First-principles data

With HSE06 hybrid DFT, we obtain for H_i at the a-SiO2/a-InGaZnO4 interface (model no. 2) (depth of 0.4 Å in amorphous SiO2 from interface 2, 1 O neighbor(s) in charge state +1, 1 Zn neighbor(s) in charge state -1) (remark: one site in one model; the H stays a proton, with its electrons on the stack's own atoms; this method missed its lab check) an a_iso (67Zn, atom with the most spin, q = 0) of 925.4 MHz.
With HSE06 hybrid DFT, we obtain for near-interface oxygen vacancy in a-HfO2/a-InGaZnO4 (6.4 Å from interface 1 in a-InGaZnO4, coordinated by 1 Ga, 2 In and 1 Zn) (remark: one site in one model; this method missed its lab check) an a_iso (67Zn, atom with the most spin, q = +1) of 467.5 MHz.